1. Ca2Pt2Ge [Fdd2]: r2SCAN ħω_p 2.84 eV, vF,rms 4.42 ×10⁵ m/s, resistivity–mean free path product (ρλ) 30.0 ×10⁻¹⁶ Ω m², lowest plasma frequency ωp 1.78 eV, Drude plasma energy (maximum over directions) 3.72 eV, product of bulk resistivity and mean free path (ρ0λ) along the optimal axis 20.0 ×10⁻¹⁶ Ω m²